{"formula": "O vacancy in amorphous In–Ga–Zn–O with a cation ratio In:Ga:Zn of 3:1:1", "case": "N = 168 atoms, sample 7", "xc": "r²SCAN + transition-state theory", "remark": "a learned potential made the glass; not checked against measurements; corrected for the glass's own relaxation", "log10(D [cm²/s]) (q = +2, T = 100 °C)": -16.4, "log10(D [cm²/s]) (q = +2, T = 200 °C)": -13.0, "log10(D [cm²/s]) (q = +2, T = 300 °C)": -10.8, "log10(D [cm²/s]) (q = +2, T = 400 °C)": -9.3}
{"formula": "β-Si3N4(0001) with 6.0 NH2 and 6.0 NH per nm²", "case": "band of the bend of NH bonded to two Si (the 3rd highest in wavenumber of 3 such; one mode per cell) at the reacting site after the step N-H* + HfI4 → N-HfI3* + HI, 1.5 nm² cell", "xc": "r²SCAN+rVV10", "remark": "such values missed their lab check in r2SCAN+rVV10; the product may have lower forms", "wave number (harmonic) [1/cm]": 795}
{"formula": "m-ZrO2", "case": "F-for-O substitution adjacent to an Al-for-Zr substitution, charge +1, spin 1/2, on the O site with 3 Zr at a mean 2.09 Å, about C1 symmetry, nucleus: O with 4 Zr at 2.15 to 2.32 Å, 2.55 Å from the atom with the most spin", "xc": "DFT-HSE06", "remark": "a lower, rearranged state exists", "smallest-magnitude principal value of the ¹⁷O hyperfine tensor [MHz]": -1.67, "intermediate-magnitude principal value of the ¹⁷O hyperfine tensor [MHz]": -1.73, "¹⁷O principal hyperfine coupling constant (largest in magnitude) [MHz]": -13.1, "core-polarization contribution to the ¹⁷O isotropic hyperfine coupling constant [MHz]": 2.90}
{"formula": "hydroxylated wurtzite ZnO(10-10), with 3.0 terminal OH, 3.0 bridging OH and 3.0 H2O per nm²", "case": "C atom (in C9H24HfN3; bonded to 3 H and C; one of 3 alike) of the adsorbed product of the step O-H* + Hf(NEtMe)4 → O-Hf(NEtMe)3* + HNEtMe, coverage 0.75 per nm²", "xc": "HSE06 ΔSCF on r²SCAN+rVV10 geometries", "remark": "its lab check passed, but had no case like this; the product may have lower forms", "C 1s core-level binding energy (CLBE, from the surface's pre-adsorption vacuum level, aligned to one measured peak) [eV]": 289.16}
{"formula": "a-SiO2 with an areal Si-CH3 density of 4.1 per nm²", "case": "one impact of a neutral 25 eV Ar atom, incident along the normal, on a line that passes 0.98 Å from H 1.2 Å above the top and 1.54 Å from H 1.4 Å above the top, slab at 0 K, at the moment of the greatest force on the projectile", "xc": "DFT-r2SCAN", "remark": "not checked against measurements; one trajectory, not a mean; a learned potential made the glass", "E_pot relative to the resting slab plus the isolated projectile [eV]": 10.72}
{"formula": "interstitial F in amorphous In-Ga oxide (In:Ga = 1:2)", "case": "mean over sites", "xc": "HISS", "remark": "a learned potential made the glass; not checked against measurements; a lower hop is often missed; one hop doesn't show how mobile it is", "minimum single-hop activation energy for F migration, q = -1 [eV]": 1.16}
{"formula": "thermal ALD of iridium films on Ir(100) from the β-diketonate precursor Ir(acac)(CO)2 with B2H6 as the second reactant", "case": "doses: 10 Pa for 2 s then 100 Pa for 10 s, with 5 s purges, acac: acetylacetonate", "xc": "a mean-field microkinetic model on optB88-vdW//rev-vdW-DF2 (worse than guessing on published processes)", "remark": "this model missed its lab check; the model has no sink for the precursor's carbon, so any that stays limits growth; saturation is unsure, as dense layers rebuild the surface; no growth of Ir, with solid B2O3 favoured; that may be false, as this functional puts deposition too far uphill", "net Ir loading per cycle at T = 100 °C [atoms/nm²]": 0.00}
{"formula": "Si(100)-(2×1) with two F atoms per dimer, one at each end", "case": "N atom (in C8H24N4Ta; bonded to 2 C and Ta; N-C 1.45 Å, N-Ta 2.00 Å; one of 2 alike) of reacted Ta(NMe2)5 (split into C8H24FN4Ta (with F from the slab, with no bond to the surface) and C2H6N (on Si)), surface coverage 0.85 nm⁻²", "xc": "r²SCAN+rVV10", "remark": "other products may be lower", "vertical distance above the highest heavy atom of the adsorbate-free surface [Å]": 4.4}
{"formula": "individual Ni adatom on Ru(0001) at +1.5% (tensile) in-plane biaxial strain", "xc": "DFT-PBEsol", "remark": "the same calculation in r2SCAN+rVV10 missed its lab check on metal adatoms", "E_ads (vs. isolated atom, negative = bound) [eV]": -4.809}
{"formula": "clean anatase TiO2(101)", "case": "C atom (bonded to 2 F and C; one of 2 alike) of intact adsorbed hexafluorobutadiene, surface coverage 0.86 nm⁻²", "xc": "r²SCAN+rVV10", "remark": "at best metastable, as a reacted form is lower", "d_C-F [Å]": 1.30, "carbon–carbon bond length [Å]": 1.33, "vertical distance above the highest heavy atom of the adsorbate-free surface [Å]": 2.5}
{"formula": "amorphous indium zinc oxide with an atomic In:Zn ratio of 1:2", "case": "Zn atom (with a share of the trapped electrons; neighbours O at 1.90, 1.94 and 1.99 Å; nearest metal In at 2.54 Å; 2.31 Å from the defect) at interstitial H (charge -1; as a hydroxyl; nearest metals Zn at 2.3 Å, Zn at 2.5 Å, In at 2.6 Å, In at 2.6 Å and In at 2.8 Å)", "xc": "DFT-r2SCAN", "remark": "a learned potential made the glass; it may ionize in a larger cell; metals trap two of the electrons, and in HSE06 such forms are almost never as stable as charge +1; includes a lasting rearrangement of the glass", "ns(defect) − ns(no defect) within the same atom's sphere": 0.10}
{"formula": "gaseous NiH(dmamp)", "case": "name: (1-dimethylamino-2-methyl-2-propoxo)hydridonickel", "xc": "ωB97M-V//ωB97X-D3(BJ)", "remark": "not checked against measurements", "adiabatic ionisation energy [eV]": 7.93, "VEA [eV]": 0.48, "adiabatic electron affinity [eV]": 0.88, "vertical detachment energy of the anion [eV]": 1.07}
{"formula": "HfSiO4", "sg": "I41/amd", "case": "P on Si's site next to Si on Hf's site, charge 0, spin 1/2, about C1 symmetry, nucleus: O with 2 Si at 1.66 to 1.78 Å and 1 Hf at 2.36 Å, 1.78 Å from the atom with the most spin", "xc": "r²SCAN on HSE06 geometries", "remark": "in a test radical the isotropic part was over 25% off the all-electron value", "isotropic ¹⁷O HFCC [MHz]": -99.1, "¹⁷O anisotropic HFCC A_aniso (A∥ = A_iso + 2A_aniso) [MHz]": -7.74}
{"formula": "3C-SiC", "sg": "F-43m", "case": "Pt on Si's site, 3C polytype, charge +1, spin 1/2, about C1 symmetry, nucleus: Pt with 4 C at 2.01 to 2.03 Å, part of the defect and with the most spin", "xc": "DD-PBE0 on HSE06 geometries", "N↑ − N↓ in the atom's Voronoi cell [electrons]": 0.275}
{"formula": "a-Hf2Si2O5N2", "case": "reaction Si-O + HBr → Si-Br + H-O of one molecule with one Si-O bond, one bond selected for low ETS, r = 1.61 Å, θ(Si–O–Si) = 176°, nearest neighbors of attacked Si: 3 O and 1 N, of leaving O: 2 Si", "xc": "r²SCAN+rVV10", "remark": "this method missed its lab check on reaction energies; a learned potential made the glass; other bonds change too; the search is unsure in glasses with a metal; the attacked bond doesn't fully break", "reaction free energy ΔG (T = 25 °C, p = 1 bar for each gas) [eV]": 1.57, "reaction free energy ΔG (T = 400 °C, p = 1 bar for each gas) [eV]": 2.16, "reaction free energy ΔG (T = 900 °C, p = 1 bar for each gas) [eV]": 2.93}
{"formula": "Ni2Si", "sg": "Pnma", "case": "Na migration by the vacancy mechanism, on Ni's site, paired with a vacancy of Ni, axes b < a < c", "xc": "RPBE on r²SCAN geometries", "remark": "the same calculation in r2SCAN missed its lab check", "Q at fixed vacancy concentration [eV]": 1.04}
{"formula": "zinc blende GaP", "sg": "F-43m, No. 216", "case": "missing Ga atom adjacent to a N-for-P substitution, charge -2, spin 1/2, about C1 symmetry, nucleus: Ga with 4 P at 2.37 to 2.41 Å, 5.58 Å from the atom with the most spin", "xc": "DFT-HSE06", "remark": "the isotropic part lacks core polarization", "isotropic hyperfine parameter a(⁶⁹Ga) [MHz]": 42.8, "Ga-69 dipolar hyperfine constant A_dip (A∥ = A_iso + 2A_dip) [MHz]": 8.95}
{"formula": "Sc-substituted polar orthorhombic Hf0.5Zr0.5O2 with Sc on 12.5% of cation sites and 3.12% of the O sites vacant to compensate it", "case": "epitaxial constraint: polar phase (111), biaxial strain -2%, orientation of lowest energy for this phase, 1 SQS, Hf14Zr14Sc4O62", "xc": "r²SCAN+rVV10", "remark": "the best-oriented polar phase is strongly distorted", "V per cation [Å^3]": 32.82, "σin-plane, mean (+ tensile, − compressive) [GPa]": -5.8}
{"formula": "amorphous In-Ga-Zn oxide (In:Ga:Zn = 3:2:1)", "case": "O atom (bonded to 2 Ga and 1 Zn; 3.36 Å from the defect) at interstitial H (charge +1; as a hydroxyl; nearest metals Zn at 2.4 Å, Ga at 2.5 Å, Zn at 2.5 Å, In at 2.9 Å and In at 3.1 Å)", "xc": "DFT-r2SCAN", "remark": "not checked against measurements; a learned potential made the glass; without the cell's charged background, about 0.2 eV higher per unit of positive charge; with the core hole its sign may differ", "O 1s binding energy shift without final-state effects, relative to the O average in the defect-free film [eV]": 0.40, "O 1s BE shift (initial state only, same atom, defective minus pristine) [eV]": -0.06}
{"formula": "wurtzite AlN", "sg": "P63mc", "case": "Sc on Al's site next to a vacancy of Al, in its lowest form at each charge", "xc": "DFT-HSE06", "remark": "not checked against measurements", "(-/2-) level relative to the valence band maximum [eV]": 2.42, "pressure coefficient of ε(-1/-2) − EV [meV/GPa]": 7, "pressure coefficient of EC − ε(-1/-2) [meV/GPa]": 36}
{"formula": "tetragonal GeO2", "case": "H at an interstitial site adjacent to an Al-for-Ge substitution, charge 0, C1 symmetry, local vibrational mode: the 2nd highest of 4, a bend or wag of H across its bond to O", "xc": "DFT-r2SCAN", "wave number within the harmonic approximation [1/cm]": 1266, "harmonic frequency with the defect's H replaced by D [1/cm]": 922, "harmonic wavenumber after ¹⁶O → ¹⁸O isotopic substitution of one oxygen atom 0.98 Å from the defect's hydrogen [1/cm]": 1264}
{"formula": "reaction ScCp2Cl(g) + 5/2 Si2Cl6(g) → ScSi(s) + 4 SiCl4(g) + 5 C2H2(g)", "xc": "optB88-vdW//rev-vdW-DF2", "remark": "this method missed its lab check, putting depositions too far uphill", "ΔE_elec of reaction [eV]": 12.10, "ΔG at 200 °C with each gas at 1 bar [eV]": 7.57, "ΔG at 300 °C with each gas at 1 bar [eV]": 6.75, "ΔG at 400 °C with each gas at 1 bar [eV]": 5.92}
{"formula": "orthorhombic Hf0.5Zr0.5O2(100) on amorphous SiO2", "case": "O atom (bonded to 1 Si at 1.62 Å, 1 Hf at 2.10 Å and 1 Zr at 2.42 Å; 3.1 Å from the defect's centre; at the interface) at an O vacancy with added 2 H (charge 0; 0.9 Å into the orthorhombic Hf0.5Zr0.5O2 from the interface) in a stack", "xc": "HSE06 ΔSCF", "remark": "atoms' shifts narrowly missed their lab check; one small model of the interface; the alloy is an ordered stand-in", "O 1s core-level shift vs. the average line in pristine orthorhombic Hf0.5Zr0.5O2 [eV]": 0.18}
{"formula": "interfacial V in the Mo(110)/Si3N4(0001) coincidence interface (beta polymorph of Si3N4)", "case": "areal solute density 1/1.05 nm⁻², commensurate 15:2 surface cells, θ = 19.5°, ε(Si3N4) = 3.6%, 1.5%", "xc": "RPBE", "remark": "the same calculation in r2SCAN missed its lab check; an idealized interface, with no sites tried inside the Si3N4; the fracture surfaces are metastable; the parted face has a broken bond, near which the guest sits; includes a transfer of charge that parted faces wouldn't have", "solute-induced change in the work of separation per solute atom in the Rice-Wang model, solute on the Si3N4 side after fracture (negative = embrittling) [eV]": -1.34}
{"formula": "C dangling bond (backed by three Si, a C adatom over a second-layer C) with added Cl near the interface of SiO2 on the polar faces of 4H-SiC", "case": "depth 0.4 Å in a-SiO2 from interface 1, on Si-face 4H-SiC (0001)", "xc": "TASK", "remark": "one site in one model; a metastable level in HSE06; a lower structure may be missing; the passivant also bonds to other atoms; the defect moves or rebonds away from this site; a nearby site is lower; a lower state of another sort isn't counted; the same calculation in HSE06 missed its lab check", "(+2/+1) charge transition level above the VBM of 4H-SiC [eV]": 1.42}
{"formula": "In-Ga-Zn oxide (amorphous, 2:1:1 metal atomic ratio)", "case": "O atom (bonded to 3 In and 1 Zn; 3.05 Å from the defect) at an O vacancy (charge 0; the missing O was bonded to 1 In and 2 Ga; nearest metals Ga at 1.1 Å, Ga at 1.7 Å, In at 2.6 Å, In at 3.0 Å and Zn at 3.3 Å)", "xc": "LAK on r²SCAN geometries", "remark": "such values missed their lab check; a learned potential made the glass; the sign means little, as η is near 1", "¹⁷O NMR quadrupolar coupling parameter C_Q [MHz]": 1.16}
{"formula": "the aqueous cleavage of the Ti-N bond of Ti(OH)3-NHTi(OH)3 (a cluster model of the oxidised surface of a nitride of Ti) by H2PO4⁻", "case": "3 further explicit waters, etchant at 1 mol/L, a path on which the metal first binds the new group", "xc": "ωB97M-V/SMD//B3LYP-D4", "remark": "this method missed its lab check; a lower path may exist; another path, with a much lower barrier, may be taken instead; the metal has fewer neighbors than in many solids, so may react far more easily than its film; the metal may hold too few waters; ωB97M-V's barriers on metals are below measured ones; forms with a further bridge, which can be much lower, were left out", "ΔG‡ component at 25 °C from the electronic energy in vacuum [kJ/mol]": 4.3, "contribution of implicit solvation to the free energy of activation at 25 °C [kJ/mol]": 49.8, "ZPE correction to the activation free energy at 25 °C [kJ/mol]": -12.2, "thermal enthalpy correction to ΔG‡ (excluding ZPE) at 25 °C [kJ/mol]": 2.7, "−TΔS contribution to ΔG‡ at 25 °C [kJ/mol]": -8.4}
{"formula": "HfO2/SiO2 on Si(110)", "case": "O vacancy (charge 0; 0.6 Å into the amorphous SiO2 from the SiO2/HfO2 interface nearest the channel's upper face; nearest its centre are Si at 1.5 Å, O at 2.2 Å and Hf at 2.3 Å) in a stack", "xc": "PBEsol on HSE06 geometries", "remark": "atoms' shifts narrowly missed their lab check; one small model of the interface", "defect-induced initial-state Si 2p core-level shift for one atom 1.5 Å from the defect center [eV]": -0.76, "defect-induced initial-state O 1s core-level shift for one atom 2.2 Å from the defect center [eV]": 0.30, "defect-induced initial-state Hf 4f core-level shift for one atom 2.3 Å from the defect center [eV]": -0.13, "defect-induced initial-state Hf 4f core-level shift for one atom 2.4 Å from the defect center [eV]": 0.01, "defect-induced initial-state O 1s core-level shift for one atom 2.6 Å from the defect center [eV]": -0.23, "initial-state contribution to the defect-induced O 1s binding-energy shift ΔEB, averaged over 2 atoms at a distance of 2.7 Å from the defect center [eV]": -0.38}
{"formula": "H-covered GaN(0001), with one Sc atom in the nearest like top site that isn't bonded to the site", "case": "reaction H* + H* → H2(g) (recombinative desorption) at two neighbouring top atoms (Ga-H and Ga-H), H coverage of 3/4 monolayer, surface supercell of 1.05 nm²", "xc": "HSE06-D3(BJ)//r²SCAN+rVV10", "remark": "not checked against measurements; the initial surface has a lower form", "reaction energy to the separated products [eV]": 1.59, "ΔEr to the adsorbed product state, prior to desorption [eV]": 2.26}
{"formula": "ceria (CeO2)", "sg": "Fm-3m, No. 225", "case": "Co at an interstitial site", "xc": "DD-RSH-CAM", "remark": "a lower state may be missing; less sure for a partly filled d or f shell; r2SCAN misplaces the host's 4f levels; this method missed its lab check", "(4+/2+) level relative to the valence band maximum [eV]": 0.89, "(4+/2+) level's depth below the conduction band minimum [eV]": 4.25, "(2+/+) level relative to the valence band maximum [eV]": 4.31, "(2+/+) level's depth below the conduction band minimum [eV]": 0.83}
{"formula": "free-standing (010) slab of polar orthorhombic (Pca21) HfO2 with 6 cation layers", "case": "polar axis c, 2×1 cell, bare, doped with 2 La for Hf and 1 O vacancy per 53 Å² cell, dopants in the second cation layer at the face with the higher vacuum level before doping", "xc": "r²SCAN on r²SCAN+rVV10 geometries", "remark": "the same calculation in r2SCAN+rVV10 missed its lab check; includes the doped film's leaving its phase with the dopants in the middle", "La segregation energy with respect to the middle of the slab (negative values favour segregation) [eV per La]": -0.052}
{"formula": "bond scission in Ni(CH2CHCH2)2* to give Ni(CH2CHCH2)* and CH2CHCH2* on Si-terminated NiSi2(111) with a pre-existing Cl adlayer of 7.8 atoms per nm²", "case": "periodic surface cell of 1.15 square nanometres", "xc": "harmonic transition-state theory on optB88-vdW//rev-vdW-DF2", "remark": "the same calculation in rev-vdW-DF2 missed its lab check on clean surfaces' barriers; the surface itself rearranges; the layer rearranges into a higher form than its reference, and a lower one may exist; may be too fast, as any rise to the separated fragments isn't counted", "log₁₀ of the reaction probability per gas-surface collision at 300 °C, without blocking by the layer": -8.4}